DFT results

tetragonal InCdRh2 (#123) | r2SCAN meta-GGA | formation enthalpy: -0.38 eV per atom
tetragonal YbHCl (#129) | r2SCAN meta-GGA | formation enthalpy: -1.70 eV per atom
cubic Si3B4O12 (#220) | r2SCAN meta-GGA | formation enthalpy: -2.74 eV per atom
monoclinic AgGeBSe4 (#7) | r2SCAN+rVV10 | formation enthalpy: -0.21 eV per atom
cubic perovskite cesium calcium hydride | r2SCAN meta-GGA | formation enthalpy: -0.51 eV per atom
SrPt2P2 (I4/mmm) | r2SCAN meta-GGA | formation enthalpy: -0.80 eV per atom
ZrIBr (Pnma) | vdW-DF3-opt2 | formation enthalpy: -1.14 eV per atom
rhombohedral Zn2SiO4 (zinc silicate) (#148) | r2SCAN+rVV10 | formation enthalpy: -2.29 eV per atom [experimental value: formation enthalpy -1636.7 kJ/mol (298 K)]
Sc2SiCl2 (P-3m1) | r2SCAN+rVV10 | formation enthalpy: -1.72 eV per atom
tetragonal PdY2H2 (#139) | r2SCAN meta-GGA | formation enthalpy: -0.80 eV per atom
Cs2BrCl5 (P21/m) | r2SCAN+rVV10 | formation enthalpy: -1.33 eV per atom
cubic K4HBr3 (#221) | r2SCAN+rVV10 | formation enthalpy: -1.52 eV per atom
monoclinic Bi2YO3Cl3 (#11) | r2SCAN+D4 | formation enthalpy: -2.16 eV per atom
trigonal CoTiAs2 (#164) | r2SCAN meta-GGA | formation enthalpy: -0.62 eV per atom
hexagonal WCaAs2 (#194) | r2SCAN meta-GGA | formation enthalpy: -0.61 eV per atom
monoclinic Sm2VO8P (#12) | r2SCAN meta-GGA | formation enthalpy: -3.27 eV per atom
orthorhombic Mg5Na4Se5Cl4 (#31) | DFT (PBEsol) | formation enthalpy: -1.46 eV per atom
hexagonal Cu2Ca2Br (#194) | r2SCAN+rVV10 | formation enthalpy: -0.76 eV per atom
rutile ruthenium dioxide | r2SCAN meta-GGA | formation enthalpy: -1.19 eV per atom [experimental value: formation enthalpy -72.8 kcal/mol (298 K)]
hexagonal ScBaKH6 (#174) | r2SCAN+rVV10 | formation enthalpy: -0.53 eV per atom
SrCS3 (R3c) | r2SCAN+rVV10 | formation enthalpy: -0.79 eV per atom
cubic Bi3In (#229) | r2SCAN meta-GGA | formation enthalpy: 0.05 eV per atom
tetragonal ScBiBa2O5 (#107) | r2SCAN meta-GGA | formation enthalpy: -2.73 eV per atom
monoclinic HgLu2O2Br4 (#12) | r2SCAN meta-GGA | formation enthalpy: -2.26 eV per atom